Calculated properties

Task: estimate the r2SCAN result for Ir (space group Fm-3m) (in compression along [111], other stresses relaxed) (remark: not checked against measurements; approximate; only a few wavevectors were tested).
Answer: Cauchy stress at the first lattice instability (soft-phonon type) 79.6 GPa and nominal compressive strain at the onset of instability 9.6 %

Q: What does HSE06 give for a regular Si-O bond near the interface of SiO2 on Si(001) (0.7 Å into the amorphous SiO2 from interface 1, total charge 0, reaction: among the atoms of Si-O + H2, a step that breaks H-H and forms Si-H and O-H) (remark: one path at one site in one model; not checked against measurements)?
A: The reaction energy ΔEr (EFS − EIS) is 1.59 eV.

Task: estimate the PBEsol on r2SCAN+rVV10 geometries result for a free-standing (001) film of 6 cation layers cut from tetragonal (P42/nmc) HfO2 (indexed on a 3.6 × 3.6 × 5.2 Å cell, 1×2 cell, bare) (remark: not checked against measurements; it may have no barrier to the lower form; only metastable).
Answer: surface formation energy (mean of both faces) 1.4 J/m^2, total energy relative to the bulk m-phase (P21/c) 516.9 meV per cation and absolute vacuum-level difference between the two surfaces 0.00 eV

Task: estimate the rev-vdW-DF2 result for MoO2Br2(ads) on Br-precovered Mo(110) with an Br areal density of 5.3 × 10^14 cm⁻² (1.12 nm² of surface per periodic cell) (remark: this method missed its lab check on clean surfaces; the layer rearranges into a higher form than its reference, and a lower one may exist; it may split as it lands).
Answer: ΔE_ads relative to the clean surface (positive = weaker adsorption) 1.85 eV

Q: What does HSE06 give for oxygen vacancy in amorphous In–Ga–Zn–O (In:Ga:Zn = 2:1:1) (4 sites averaged, 1 In and 2 Ga around the O site, EF at the conduction band minimum, chemical potential referenced to ½O2) (remark: a learned potential made the glass; not checked against measurements; some of its traps are shallow in r2SCAN, and may ionise in a larger cell)?
A: The E_f (q = 0) is 3.58 eV.

Q: What does harmonic transition-state theory on optB88-vdW//rev-vdW-DF2 give for the reaction PF3* → PF2* + F* on Si-terminated hexagonal MoSi2(10-11) (remark: the same calculation in rev-vdW-DF2 missed its lab check on barriers)?
A: The log10 of the forward rate coefficient in s⁻¹ at 200 °C is 8.2, the log10 of the forward rate coefficient in s⁻¹ at 300 °C is 9.0, the log10 of the forward rate coefficient in s⁻¹ at 400 °C is 9.5 and the log10 of the reactive sticking probability at 300 °C is -0.1.

Q: What does RPBE//r2SCAN+rVV10 give for an inhibitor layer of aniline (bound by aniline → C6H6N* + H*) on bare C54-TiSi2(001) slab (cell footprint 1.57 nm²) (remark: r2SCAN+rVV10 missed its lab check on layers' densities and losses; the slab has a lower form)?
A: The differential adsorption reaction energy per molecule, 0 → 0.6 molecules/nm² (negative = exothermic) is -0.23 eV, the differential adsorption reaction energy per molecule, 0.6 → 1.3 molecules/nm² (negative = exothermic) is -0.03 eV, the differential adsorption reaction energy per molecule, 1.3 → 1.9 molecules/nm² (negative = exothermic) is -0.40 eV, the differential adsorption reaction energy per molecule, 1.9 → 2.6 molecules/nm² (negative = exothermic) is -0.21 eV, the differential adsorption reaction energy per molecule, 2.6 → 3.2 molecules/nm² (negative = exothermic) is -0.18 eV and the differential adsorption reaction energy per molecule, 3.2 → 3.8 molecules/nm² (negative = exothermic) is 0.15 eV.

Task: estimate the r2SCAN + T-matrix and Boltzmann transport result for Sb on Ga's site in ZnInGaO4 (space group R3m) (ordered model, charge +2, no free-carrier scattering, 1e20 defects/cm³, 300 K, relaxation-time approximation) (remark: this method missed its lab check on dopants that give free carriers; the defect's scattering is probably a little low; the real, disordered material conducts heat much less well).
Answer: frequency at which the cumulative κL reaches 50% of its total 1.6 THz and phonon mean free path (MFP) at which cumulative κ reaches 50% of the total 230 nm

Task: estimate the r2SCAN on r2SCAN+rVV10 geometries result for a C atom (bonded to H and 2 C, and to Ru of the surface; one of 6 alike) of intact adsorbed benzene on Ru(0001), with a quarter layer of O in hcp hollows (2×2) (coverage 0.99 per nm²).
Answer: ground-state QTAIM charge of C -0.11 e, final-state Bader charge of C, including the core-hole charge -1.22 e and gain in QTAIM electron population of the adsorbate due to the core hole (exaggerates the charge transfer) 0.84

Task: estimate the r2SCAN+rVV10 result for a free-standing wurtzite (P6_3mc) AlN(0001) slab with 4 cation layers (2 by 2 cell, the positive face taking up 3 F⁻ and the negative face the same number of H⁺ for every 33 Å²) (remark: not checked against measurements).
Answer: average metal–nitrogen bond distance for N bonded to 3 cations at the negatively poled surface 1.81 angstrom, ⟨q_Bader⟩ of N bound to 3 cations at the P− face -2.36 e, average cation–NH bond length for 3-fold coordinated NH on the negative polar surface 1.90 angstrom and mean Bader charge on NH bonded to 3 cations at the negative polar face -1.63 e

Q: What does PBE0-D3(BJ) give for gaseous [BMe2I]2?
A: The distance from the central B to the ligand C atom is 1.569 angstrom, the minimum B-I distance from the central atom to a ligand is 2.387 angstrom, the largest B-I separation between central B and a ligand I is 2.390 angstrom, the intrinsic atomic orbital charge on the central B is 0.10 e, the Q_Bader of the central B is 1.64 e and the distance between the two central atoms is 3.173 angstrom.

Task: estimate the harmonic transition-state theory on r2SCAN+rVV10//rev-vdW-DF2 result for the reaction AlH(CH3)2Cl* → AlH(CH3)Cl* + CH3* on Al-terminated Al3Ti(110) (remark: the same calculation in rev-vdW-DF2 missed its lab check on barriers; the saddle is mainly another motion than the bond's breaking).
Answer: log10 of the forward rate coefficient in s⁻¹ at 200 °C 9.3, log10 of the forward rate coefficient in s⁻¹ at 300 °C 9.8, log10 of the forward rate coefficient in s⁻¹ at 400 °C 10.2 and log10 of the reverse rate constant in s⁻¹ at 300 °C, per site at unit coverages 8.7

Task: estimate the HSE06 on r2SCAN geometries result for MgO (space group Fm-3m) (in shear on (111) along [11-2], other stresses relaxed) (remark: the same calculation in r2SCAN missed its lab check; in r2SCAN an instability sets in before the peak).
Answer: ideal shear strength τ_max (estimated at the strain where the r2SCAN stress peaks) 29.1 GPa

Q: What does r2SCAN+rVV10 give for O2-substituted 1T-HfS2 single layer, O2 on the S sublattice, free-standing (remark: such values missed their lab check)?
A: The (0/2-) defect level above the top of the valence band is 1.14 eV, the (0/2-) defect level below the bottom of the conduction band is 0.48 eV and the position of the 0/-2 defect transition level relative to E_vac is -5.57 eV.

Q: What does PBEsol give for the band of the O-H stretch of weakly hydrogen-bonded OH bonded to Si (the higher in wavenumber of 2 such; 2 modes per cell) at the reacting site after the step O-H* + HfCl4 → O-HfCl3* + HCl on hydroxylated α-cristobalite SiO2(101) (single silanols, 4.9 OH/nm²) (cell covering 1.6 square nanometres) (remark: not checked against measurements; the product may have lower forms)?
A: The surface-normal component of the infrared intensity per cell is 140 km/mol.

Q: What does CCSD(T)//ωB97X-D3(BJ) give for the dissociative attachment process e + BH2(OH) → H⁻ + BH(OH) in the gas phase (remark: not checked against measurements)?
A: The thermodynamic energy threshold E_thr at 0 K is 3.70 eV.

Task: estimate the RPBE//r2SCAN+rVV10 result for the reaction Ge2H6(g) → GeH3* + GeH3* (dissociative adsorption; GeH3 goes to the Ge atom and GeH3 to the Si atom) at two neighbouring rebonded atoms at a step's foot (bare Si and bare Ge) on Si(001)-(2×1):H surface with SB steps of the rebonded type, bare only at the reaction site (cell cross-section 4.73 nm² parallel to the surface) (remark: r2SCAN+rVV10 missed its lab check on barriers).
Answer: activation energy from the adsorbed state 0.70 eV and saddle-point energy relative to the separated reactants 0.62 eV

Q: What does RPBE give for C11b-WSi2 (112)[1-10] STGB with interstitial C (0.82 nm² per solute atom) (remark: not checked against measurements)?
A: The free-surface minus interface segregation energy per solute atom (Rice-Wang, negative = embrittling), with the most stable site on either fracture surface is -0.99 eV.

Task: estimate the ωB97M-V//ωB97X-D3(BJ) result for gaseous GaMe2(nPr) (name: dimethyl(propyl)gallium) (remark: the ion is at best metastable).
Answer: Ga(4p) character of the attached electron's orbital at the anion's equilibrium geometry 53 %, Ga(4s) character of the attached electron's orbital at the anion's equilibrium geometry 14 %, H(1s) character of the attached electron's orbital at the anion's equilibrium geometry 9 %, C(2p) character of the attached electron's orbital at the anion's equilibrium geometry 7 %, C(2s) character of the attached electron's orbital at the anion's equilibrium geometry 4 % and weight of the relaxed anion's excess-electron orbital outside the span of the occupied free-atom shells 13 %

Q: What does transition-state theory on optB88-vdW//r2SCAN+rVV10 give for the reaction MoO2Cl2 → MoO2Cl* + Cl* at a full inhibitor layer of butanethiol (bound by BuSH → C4H9* + S* + ½ H2; 2.7 per nm²), less one molecule per cell, on clean W(110) (10 Pa gas pressure, 1.48 nm² cell) (remark: not checked against measurements; an upper limit; with estimated vibrations)?
A: The log10 of the reactive sticking coefficient at 400 °C is 0.0.

Task: estimate the a collision-limit estimate on CCSD(T)//PBE0-D3(BJ) with Lindemann falloff result for the gas-phase reaction PtI2 → PtI + I (remark: not checked against measurements; a large T1 diagnostic; the program warned about an electronic state; spin-orbit coupling is treated only roughly).
Answer: lg(k_upper / s⁻¹) at 300 °C, 100 Pa of N2 -9.3

Task: estimate the r2SCAN+rVV10 result for the reaction HfCp(NMe2)3 → C11H22HfN3* + H* (by C-H scission; HfCp(NMe2)3 = (cyclopentadienyl)tris(dimethylamido)hafnium) at a full inhibitor layer of methanethiol (bound by MeSH → CH3S* + ½ H2; 6.1 per nm²) on clean Cu(111) (cell footprint 1.48 nm²) (remark: the inhibitors move aside, over an unknown barrier).
Answer: reacting C-H distance at the transition state 1.86 angstrom, reacting H-Cu distance at the transition state 1.98 angstrom and reacting C-Cu distance at the transition state 3.59 angstrom

Q: What does RPBE//rev-vdW-DF2 give for scission of surface-bound SiCl(CH3)3 into surface-bound SiCl(CH3)2 and CH3 on Co(0001) (remark: the path may rise further; only an estimate, as no saddle converged; further bonds break past the saddle; the reactant is unbound in this method, so this means little)?
A: The ETS − EIS, with the adsorbed reactant as initial state is 1.62 eV.

Task: estimate the rev-vdW-DF2 result for an ordered monolayer of the phosphonic acid C12H24F3O3P (R-PO(OH)2 → RPO3H* + H*, R = 12,12,12-trifluorododecyl, H* on a surface anion) on bare α-Al2O3(0001) slab (grafting density 3.83 molecules/nm², 3 per simulation cell) (remark: includes a rearrangement of the surface).
Answer: number of gauche dihedrals in the tail chains 0 per cell, average number of bonds anchoring the adsorbate to the surface 2 per molecule and average distance from the adsorbate's O to the surface Al atoms it is bonded to 1.86 angstrom

Q: What does ωB97M-V//ωB97X-D3(BJ) give for the gas-phase dissociative ionization e⁻ + c-C4H3F5 → C4H3F4 (SMILES F[C]1CC(F)C1(F)F) + F⁺ + 2 e⁻ (parent molecule: 1,1,2,2,3-pentafluorocyclobutane)?
A: The thermodynamic energy threshold E_thr at 0 K is 22.53 eV.

Q: What does ωB97M-V//ωB97X-D3(BJ) give for the dissociative attachment process e + POF3 → F⁻ + POF2 in the gas phase (remark: not checked against measurements)?
A: The thermodynamic energy threshold E_thr at 0 K is 2.72 eV.

Q: What does scalar-relativistic PBE0 give for a single gas-phase pair of neutral Al and Zr atoms (lowest potential curve found, separated-atom asymptote set to zero) (remark: not checked against measurements)?
A: The interaction potential at an internuclear distance of 1.8 Å is 3.096 eV, the interaction potential at an internuclear distance of 2 Å is 0.553 eV, the interaction potential at an internuclear distance of 2.2 Å is -1.033 eV and the interaction potential at an internuclear distance of 2.4 Å is -1.798 eV.

Task: estimate the r2SCAN result for H_i in 2H-tungsten diselenide (space group P63/mmc) (2H polytype, at the measured lattice, charge +1, D3h symmetry, local vibrational mode: the 2nd highest of 2).
Answer: deuterium isotopic shift Δν in the harmonic approximation (D substituted for the defect H) -229.1 cm-1 and harmonic isotopic frequency ratio ω_H/ωD (D substituted for the H atom of the defect) 1.408

Q: What does ωB97M-V/C-PCM//B3LYP-D4 give for the aqueous cleavage of the Ta-N bond of TaO(OH)2-NHTaO(OH)2 (a cluster model of the oxidised surface of a nitride of Ta) by F⁻ (3 further explicit waters, etchant at 1 mol/L, a path on which the metal first binds the new group) (remark: this method missed its lab check; the metal has fewer neighbors than in many solids, so may react far more easily than its film; the metal may hold too few waters; ωB97M-V's barriers on metals are below measured ones; forms with a further bridge, which can be much lower, were left out)?
A: The effective activation Gibbs energy at 25 °C (maximum rise above the lowest preceding minimum, reactants included) is 54.3 kJ/mol and the per-bond log10 TST rate (rate in s⁻¹) for 1 M etchant at T = 25 °C is 3.3.

Task: estimate the r2SCAN+rVV10 result for an unsupported 5-cation-layer Hf0.5Zr0.5O2 (111) slab cleaved from the monoclinic P21/c phase (hafnium and zirconium occupying alternate planes, 4 H2O added to each face of the 49 Å² cell) (remark: not checked against measurements; sensitive to the arrangement of H).
Answer: average bond length in cation layer 1 from the surface with the higher vacuum level 2.136 angstrom, average bond length in cation layer 2 from the surface with the higher vacuum level 2.131 angstrom, average bond length in cation layer 3 from the surface with the higher vacuum level 2.133 angstrom, average bond length in cation layer 4 from the surface with the higher vacuum level 2.131 angstrom and average bond length in cation layer 5 from the surface with the higher vacuum level 2.137 angstrom

Q: What does CCSD(T)//ωB97X-D3(BJ) give for the gas-phase ion-pair formation e⁻ + GeMeCl3 → GeCl3⁻ + CH3⁺ + e⁻ (remark: not checked against measurements)?
A: The thermodynamic energy threshold E_thr at 0 K is 9.39 eV.

Task: estimate the RPBE//rev-vdW-DF2 result for the surface step NiO(acac)* → NiO* + acac* on the Ni(111) surface (acac: acetylacetonate) (remark: the saddle has no imaginary mode on a rigid slab; DFT didn't follow the whole path).
Answer: ETS − EIS, with the adsorbed reactant as initial state 1.07 eV